A beryllium dopant on a ruthenium site (Be_Ru) in pyrite-type ruthenium oxide (sublattice concentration 1/8) was studied in vdW-DF-cx, where its density of electronic states g(E) within roughly 0.4 eV on either side of the Fermi level equals 0.544 states/eV per atom. A neutral Zn vacancy (next to 4 Se) in Cd3Zn2Se4Te [R3m] (40-atom cell) was studied in HSE06 (remark: doubtful: the moment doesn't fit the electron count, so bands are partly filled on this k-mesh), where its calculated largest Eg near the Fermi energy equals 1.095 eV, its calculated HOMO-LUMO gap equals 0.000 eV, its net spin magnetisation per cell equals 1 Bohr magnetons and its maximum local spin moment equals 0.231 Bohr magnetons. Within PBEsol, a CuPd3Pt2(110) slab [#123] (7.8 Å slab) is found to have a density of electronic states g(E) within roughly 0.2 eV on either side of the Fermi level of 1.470 states/eV per atom. Mg2Rh2Si [P4/mbm] was studied in PBEsol, where its elastic stiffness constant C33 equals 173.8 GPa, its elastic stiffness constant C44 equals 46.08 GPa, its Poisson's ratio νH in the Hill approximation equals 0.318, its polycrystalline longitudinal elastic wave velocity vl equals 5.805 km/s, its aggregate shear-wave velocity VS equals 2.998 km/s and its Debye temperature ΘD from the average sound velocity equals 398.2 K. The (11-20) surface of LiTiTe2 [P-3m1] (9.7 Å film) was studied in PBEsol+DMFT, where its maximum PM-phase persistent d-shell moment equals 0.831 Bohr magnetons, its largest unscreened (instantaneous) d-shell local moment equals 1.704 Bohr magnetons and its effective mass enhancement equals 1.653. Within PBEsol, Bi2SnBa [#63] is found to have a lowest ω_opt(Γ) (< 0 if imaginary) of 27.30 1/cm. NiRu5 [#155] was studied in r2SCAN, where its density of electronic states g(E) within roughly 0.4 eV on either side of the Fermi level equals 0.955 states/eV per atom. PbMn2Sc2Si [#74] was studied in HSE06, where its density of electronic states g(E) within roughly 0.4 eV on either side of the Fermi level equals 0.321 states/eV per atom, its spin polarization near the Fermi level equals -42.67 %, its maximum local spin moment equals 4.229 Bohr magnetons and its excess enthalpy over a mechanical mixture of P4/nmm ScMnPb and P4/nmm ScMnSi equals 53.66 meV/atom. A neutral molybdenum antisite on the tungsten site (Mo_W) (site 2 of 2) in Al12MoW2Ti [#25] (supercell size: 32 atoms, reference: pure elements) was studied in PBEsol, where its E_form equals -0.6 eV. Within PET-OMat-S (machine-learned potential), Rh2LaSi2N [#139] is found to have an incompressibility of 158 GPa. Within PBEsol, Pb7S3Se4 [#12] is found to have an average volume per atom of 27 Å3/atom. Within TM, a neutral cadmium antisite on the zinc site (Cd_Zn) (site 3 of 5) in Zn5CdMg2O8 [#156] (supercell size: 64 atoms) is found to have a calculated HOMO-LUMO gap of 0.186 eV. Within SevenNet-l3i5 (machine-learned potential), Pd7Mo [#139] is found to have a G_VRH of 52.98 GPa, an isotropic Young's modulus in the Voigt–Reuss–Hill (VRH) scheme of 143.7 GPa, an elastic stiffness constant C11 of 212.3 GPa, an elastic stiffness constant C12 of 140.1 GPa, an elastic stiffness constant C13 of 147.4 GPa and an elastic stiffness constant C33 of 204.1 GPa. Within r2SCAN, a neutral lithium antisite on the ruthenium site (Li_Ru) in RuSr2LiO6 [#225] (supercell size: 40 atoms) is found to have an average nearest-neighbor outward relaxation at the defect site of 0.099 angstrom and a maximum host-atom displacement of 0.211 angstrom. PdCo2Fe3 [#123] was studied in PBEsol+SOC, where its calculated electronic band gap equals 0.0 eV. Within HSE06, a (001)-oriented film of Sn3Pd4Mg2 (~9 Å thick ({0001} of the parent hexagonal lattice), outermost Sn replaced by Si) is found to have a calculated electronic band gap of 0.0 eV. A silver dopant on a platinum site (Ag_Pt) (next to 2 Co, 4 Fe, 2 Ni and 4 Pt) in Ni5Pt5Co2Fe4 [#38] (sublattice concentration 1/10) was studied in PBEsol, where its density of electronic states g(E) within roughly 0.4 eV on either side of the Fermi level equals 0.870 states/eV per atom, its spin polarization near the Fermi level equals -51.25 %, its net spin magnetisation per cell equals 39.98 Bohr magnetons and its maximum local spin moment equals 2.987 Bohr magnetons. Within HSE06, a palladium dopant on a tin site (Pd_Sn) in stannite CCdTS [#121] (sublattice concentration 1/4) (remark: doubtful: it includes the strain energy of another functional's geometry) is found to have an energy of substitution of 2.9 eV. Within r2SCAN, a vanadium dopant on a gallium site in 3R-copper(I) gallium oxide (V doping level: 25%) is found to have an E_onset (α = 10 μm⁻¹) of 2.953 eV, a reflectivity at 589 nm of 19.64 %, an index of refraction at 589 nm of 2.585, a k (589 nm) of 0.118, an index of refraction at 193 nm of 1.922 and a k (193 nm) of 0.907. Within HSE12, Rh6SnPb [Cmmm] is found to have an average volume per atom of 15 Å3/atom. Ir3Ru [#123] was studied in LDA, where its density of electronic states g(E) within roughly 0.2 eV on either side of the Fermi level equals 0.919 states/eV per atom and its mean carrier speed at the Fermi energy equals 6.312 10⁵ m/s. Within r2SCAN, Al2Ga2In2N3AsP2 [#1] is found to have a formation energy of -0.4 eV per atom. Within HSE06, a zinc dopant on a silicon site (Zn_Si) in Hf3Si2 [#127] (sublattice concentration 1/12) is found to have an energy of substitution of 1.9 eV. Within PBEsol, a neutral titanium antisite on the iridium site (Ti_Ir) in GaZn2Ir4Ti [#123] (supercell size: 32 atoms) is found to have a density of electronic states g(E) within roughly 0.4 eV on either side of the Fermi level of 0.323 states/eV per atom.